Computed values

- CuGeO₃ (C2/m, no. 12): LDA (remark: not the ground state) largest spin moment on one atom 0.592 μB